DFT results

Within PET-MAD, on structures that it relaxed and DFT didn't, the (100) surface of Mo6Fe3NiN2 [P21] (remark: on (100), N next to Fe and Mo, H to Fe, Mo and Ni) is found to have an energy of NH3's fragments side by side by a learned potential, which relaxed the structures of -2.54 eV.